First-principles data

Formula, Space group, System, Method, Remark, Defect formation energy [eV]
Sn2Ge13Si, Cm, "neutral Ge vacancy (site 11 of 13), 32-atom cell, from the pure elements", HSE, doubtful: it includes the strain energy of another functional's geometry, 2.1
MgAu2O4, C2/c, "neutral Au vacancy, 28-atom cell, from the pure elements", GGA-PBEsol, doubtful: it relaxed to a cell whose proportions differ from the given one's by over 8%, 3.7
V4C2Si, Cmcm, "neutral V vacancy (3-fold site), 42-atom cell, from the pure elements", GGA-PBEsol, -, 3.5
Sc3PdCu8, P3m1, "neutral vacancy on the scandium sublattice (next to 12 Cu, 1 Pd and 3 Sc), 36 atoms per supercell, pure elements as reference", optPBE-vdW, doubtful: it includes the strain energy of another functional's geometry, 2.0
BSF, Amm2, "neutral vacancy on the sulfur sublattice, 24 atoms per supercell, pure elements as reference", DFT-LDA, doubtful: it includes the strain energy of another functional's geometry, 4.2
Ti2Mn3Si, P6_3/mmc, "neutral vacancy on the manganese sublattice, 36 atoms per supercell, pure elements as reference", SOGGA, doubtful: it includes the strain energy of another functional's geometry, 2.7
BaLaAgS3, C2/m, "neutral antisite lanthanum on the silver sublattice, 36 atoms per supercell, pure elements as reference", SevenNet-l3i5 (machine-learned potential), -, -3.1
RbGaP, C2/m, "neutral native phosphorus interstitial, 36 atoms per supercell, pure elements as reference", GGA-PBEsol, -, 1.4